Calculated properties

According to HSE06, an O atom (bonded to 1 Si at 1.61 Å and 1 Zr at 1.97 Å with an angle of 125°; 5.1 Å from the defect's centre; 2.2 Å into the amorphous SiO2 from the SiO2/Hf0.5Zr0.5O2 interface nearest the channel's lower face) at interstitial H (charge -1; 1.8 Å into the amorphous SiO2 from the SiO2/Hf0.5Zr0.5O2 interface nearest the channel's lower face) in a stack of Hf<sub>0.5</sub>Zr<sub>0.5</sub>O<sub>2</sub>/SiO<sub>2</sub>/(001) Si heterostructure (remark: one small model of the interface) has a ground-state intrinsic atomic orbital (IAO) charge on the oxygen atom of -0.86 e. At the HSE06 level, an O atom (bonded to 2 Ga at 1.82 to 1.88 Å and 1 Zn at 1.94 Å; 2.8 Å from the defect's centre; 5.6 Å into the amorphous InGaZnO4 from the interface) at an O vacancy with added F (charge +1; 6.4 Å into the amorphous InGaZnO4 from the interface) in a stack of amorphous InGaZnO<sub>4</sub> capped with amorphous SiO<sub>2</sub> (remark: one small model of the interface) shows a ground-state intrinsic atomic orbital (IAO) charge on the oxygen atom of -0.90 e. At the HSE06 level, an O atom (bonded to 3 Al at 1.75 to 1.92 Å; 2.6 Å from the defect's centre; 2.8 Å into the amorphous Al2O3 from the interface at the Ga face (0001) of GaN) at an O vacancy with added 2 F (charge 0; 0.7 Å into the amorphous Al2O3 from the interface at the Ga face (0001) of GaN) in a stack of Al2O3 on GaN(0001) (remark: one small model of the interface; the glass has partly ordered) shows a ground-state intrinsic atomic orbital (IAO) charge on the oxygen atom of -0.89 e. According to HSE06 on HSE06+D3(BJ) geometries, an O atom (bonded to 3 Hf at 2.09 to 2.19 Å; 3.1 Å from the defect's centre; 4.6 Å into the amorphous HfO2 from the interface) at an O vacancy (charge +2; 6.4 Å into the amorphous HfO2 from the interface) in a stack of a-HfO<sub>2</sub>-coated WSe<sub>2</sub> monolayer (remark: one small model of the interface; includes a wider rearrangement of the stack; an unsure alignment; atoms move off their sites; the defect has rebonded away from its first site) has a ground-state intrinsic atomic orbital (IAO) charge on the oxygen atom of -0.82 e. According to HSE06, an O atom (bonded to 2 Si at 1.71 to 1.76 Å and 1 Zr at 2.16 Å; 1.5 Å from the defect's centre; 0.7 Å into the amorphous SiO2 from the interface) at an O vacancy (charge +2; 0.3 Å into the amorphous Hf0.5Zr0.5O2 from the interface) in a stack of amorphous SiO<sub>2</sub> capped with amorphous Hf<sub>0.5</sub>Zr<sub>0.5</sub>O<sub>2</sub> (remark: one small model of the interface; includes a wider rearrangement of the stack; atoms move off their sites) has a ground-state intrinsic atomic orbital (IAO) charge on the oxygen atom of -0.89 e. At the HSE06 level, an O atom (bonded to 2 Si at 1.61 to 1.64 Å with an angle of 152°; 3.4 Å from the defect's centre; 0.6 Å into the amorphous Si4O5N2 from the interface) at an O vacancy with added H (charge +1; 0.1 Å into the Si from the interface) in a stack of Si4O5N2 on Si(001) (remark: one small model of the interface) shows a ground-state intrinsic atomic orbital (IAO) charge on the oxygen atom of -0.89 e. According to HSE06, an O atom (bonded to 1 Si at 1.60 Å and 1 Ga at 1.83 Å with an angle of 126°; 5.1 Å from the defect's centre; 0.9 Å into the amorphous SiO2 from the interface) at an N vacancy (charge -1; 3.4 Å into the GaN from the interface) in a stack of SiO<sub>2</sub> layer on the (1-100) surface of GaN (remark: one small model of the interface) has a ground-state intrinsic atomic orbital (IAO) charge on the oxygen atom of -0.86 e. At the HSE06 level, an O atom (bonded to 3 Al at 1.77 to 1.83 Å; 3.6 Å from the defect's centre; 1.0 Å into the amorphous Al2O3 from the interface) at interstitial H (charge -1; 1.1 Å into the amorphous Al2O3 from the interface) in a stack of amorphous Al<sub>2</sub>O<sub>3</sub> on (-201) β-Ga<sub>2</sub>O<sub>3</sub> (remark: one small model of the interface; the glass has partly ordered) shows a ground-state intrinsic atomic orbital (IAO) charge on the oxygen atom of -0.91 e. According to HSE06, an O atom (bonded to 2 Si at 1.61 to 1.62 Å with an angle of 136°; 3.6 Å from the defect's centre; 0.3 Å into the Si from the interface) at B on Si's site with added H (charge 0; 3.5 Å into the Si from the interface) in a stack of SiO<sub>2</sub> layer on the (001) surface of silicon (remark: one small model of the interface) has a ground-state intrinsic atomic orbital (IAO) charge on the oxygen atom of -0.92 e. At the HSE06 level, an O atom (bonded to 1 Ga at 1.95 Å, 1 W at 1.96 Å and 1 Zn at 2.00 Å; bonded to the added W; 1.6 Å into the amorphous InGa3Zn2O8 from the interface) at W on Ga's site with added H (charge +4; 2.5 Å into the amorphous InGa3Zn2O8 from the interface) in a stack of amorphous InGa<sub>3</sub>Zn<sub>2</sub>O<sub>8</sub> capped with amorphous Al<sub>2</sub>O<sub>3</sub> (remark: one small model of the interface; includes a wider rearrangement of the stack; an unsure alignment; a lower structure may be missing) shows a ground-state intrinsic atomic orbital (IAO) charge on the oxygen atom of -0.91 e. According to HSE06, an O atom (bonded to 1 C at 1.45 Å and 1 Si at 1.67 Å with an angle of 118°; 2.2 Å from the defect's centre; 0.5 Å into the amorphous SiO2 from the interface) at an O vacancy (charge +1; spin moment 1 μB; 0.6 Å into the amorphous SiO2 from the interface) in a stack of SiO2 on 4H-SiC(11-20) (remark: one small model of the interface) has a ground-state intrinsic atomic orbital (IAO) charge on the oxygen atom of -0.58 e. At the HSE06 level, an O atom (bonded to 1 H at 0.98 Å and 2 Hf at 2.11 to 2.18 Å; bonded to the added H; 5.2 Å into the amorphous HfO2 from the interface) at interstitial H (charge +1; 5.7 Å into the amorphous HfO2 from the interface) in a stack of amorphous HfO2 on amorphous InGa3Zn2O8 (remark: one small model of the interface; includes a wider rearrangement of the stack) shows a ground-state intrinsic atomic orbital (IAO) charge on the oxygen atom of -0.76 e.